Calculated properties

[r²SCAN+U and HSE06] monoclinic V₃(PO₄)₂ (space group P2₁/c): static k value = 5.3
[r2SCAN meta-GGA] AgAlSi3O8 (space group P-1): static k value = 6.2
[r2SCAN meta-GGA] monoclinic Ca₂Ti₃O₈ (space group C2/m): static k value = 44.9
[r2SCAN meta-GGA] orthorhombic Cs₂CdP₂O₇ (space group Pnma): static k value = 6.5
[r²SCAN+U and HSE06] triclinic NiAsO₃ (space group P1): static k value = 8.7
[r2SCAN meta-GGA] tetragonal AgMgAsO₄ (space group I-4): static k value = 6.3
[r²SCAN+U and HSE06] trigonal NiGeTeO₆ (space group P-31c): static k value = 9.6
[r2SCAN meta-GGA] rhombohedral BiScF₆ (space group R-3): static k value = 10.0
[r2SCAN meta-GGA] InSnF7 (space group P21/c): static k value = 6.9
[r²SCAN and r²SCAN+rVV10] trigonal Ba₂SrS₃ (space group P-3m1): static k value = 11.8
[r²SCAN and r²SCAN+rVV10] Ba3Si2P4 (space group C2/c): static k value = 19.1
[r²SCAN and r²SCAN+rVV10] monoclinic C₄H₈Br₂CdN₈ (space group P2₁/c): static k value = 5.7